Simulation summary

* triclinic C₂H₂CuN₃ (space group P1̄): r2SCAN+rVV10 formation energy from the elements 0.06 eV per atom
* cubic LaCrF₆ (space group Fm3̄m): r2SCAN+U formation energy from the elements -3.70 eV per atom
* monoclinic CsRb₂UO₄ (space group C2/m): r2SCAN+U formation energy from the elements -2.50 eV per atom
* monoclinic Cd₅ZnBr₁₂ (space group C2/m): r2SCAN+rVV10 formation energy from the elements -1.03 eV per atom
* trigonal AcPtSnO₆ (space group P3̄1c): DFT-r2SCAN formation energy from the elements -1.87 eV per atom
* Co3Al (space group P4/mmm): DFT-r2SCAN formation energy from the elements -0.25 eV per atom
* tetragonal Sr₂Pd₄Sn₃Si (space group P4̄m2): DFT-r2SCAN formation energy from the elements -0.70 eV per atom
* rhombohedral La₄Rh₃ (space group R3̄m): DFT-r2SCAN formation energy from the elements -0.65 eV per atom